Calculated properties

formula & symmetry & system & observed & method & energy of formation [eV per atom] \\
\hline
Y$_4$N$_3$S & R$\bar{3}$m & - & - & r2SCAN meta-GGA & -2.04 \\
GaZr$_3$N$_2$ (gallium zirconium nitride) & P6$_3$/mmc & - & - & r2SCAN meta-GGA & -1.48 \\
Nb3SBr4Cl3 & P3m1 & - & - & r2SCAN+rVV10 & -1.38 \\
KScSi$_2$O$_6$ & C2/c & - & - & r2SCAN meta-GGA & -3.15 \\
Y-Pd-Al compound YPdAl & Pnma & - & - & r2SCAN meta-GGA & -0.92 \\
alpha-ThSi2-type lanthanum digermanide & I4$_1$/amd & - & - & r2SCAN meta-GGA & -0.75 \\
Sc$_6$SbSe$_5$ & C2/m & - & - & DFT (PBEsol) & -1.56 \\
Cu$_2$InGaS$_4$ (copper indium gallium sulfide) & I$\bar{4}$2m & - & - & r2SCAN meta-GGA & -0.68 \\
hexagonal dimanganese phosphide & - & - & - & r2SCAN meta-GGA & -0.54 \\
CuAl$_2$Se$_3$I & Cm & - & - & HSE06 hybrid DFT & -0.83 \\
digallium pentatelluride & C2/m & - & - & r2SCAN+rVV10 & -0.28 \\
V2GaN & P63/mmc & - & - & DFT (PBEsol) & -0.90 \\
RbGe3As3 & Pnma & - & - & r2SCAN meta-GGA & -0.26 \\
Na$_3$AlP$_2$ (sodium aluminum phosphide) & Ibam & - & - & HSE06 hybrid DFT & -0.60 \\
YRh2Si & P63/mmc & - & - & DFT (PBEsol) & -1.06 \\
MgCdS$_2$ (magnesium cadmium sulfide) & P$\bar{4}$m2 & - & - & r2SCAN meta-GGA & -1.23 \\
CaCo$_2$Si$_2$ (calcium cobalt silicide) & I4/mmm & - & - & r2SCAN meta-GGA & -0.55 \\
ErSiO & R$\bar{3}$m & - & - & HSE06 hybrid DFT & -2.31 \\
Cs$_2$Li$_2$TiO$_4$ (cesium lithium titanium oxide) & P$\bar{1}$ & - & - & r2SCAN+rVV10 & -2.48 \\
NaDyCl$_4$ (sodium dysprosium chloride) & P$\bar{1}$ & - & - & r2SCAN+rVV10 & -2.53 \\
Rb$_2$HgSnS$_4$ (rubidium mercury tin sulfide) & C2 & - & - & r2SCAN+rVV10 & -0.90 \\
ScNb$_2$C$_3$ (scandium niobium carbide) & P$\bar{3}$m1 & - & - & r2SCAN meta-GGA & -0.73 \\
sillenite Bi$_{12}$AlO$_{20}$ & - & - & - & r2SCAN+rVV10 & -1.46 \\
boron carbide & Cm & - & B4C (R-3m): formation enthalpy -71 kJ/mol (298 K) & r2SCAN+rVV10 & -0.13 \\
Mg-Ag compound Mg$_7$Ag$_2$ & P$\bar{3}$m1 & - & - & r2SCAN meta-GGA & -0.08 \\
Rb$_4$CuSi$_2$O$_7$ & P$\bar{1}$ & - & - & r2SCAN+U & -2.32 \\
NaSc2AsTe2 & R-3m & no spin & - & r2SCAN meta-GGA & -1.44 \\
LaGaTeO6 & P312 & - & - & r2SCAN meta-GGA & -2.24 \\
TaMo2O6 & P42/mnm & - & - & r2SCAN meta-GGA & -2.38 \\
Ca$_2$Ta$_{15}$O$_{32}$ (calcium tantalum oxide) & R$\bar{3}$ & - & - & r2SCAN meta-GGA & -2.96 \\
AlSnF$_5$ (aluminum tin fluoride) & Immm & - & - & r2SCAN+rVV10 & -3.19 \\
In$_3$Ga$_5$O$_{12}$ (indium gallium oxide) & Ia$\bar{3}$d & - & - & HSE06 hybrid DFT & -1.78 \\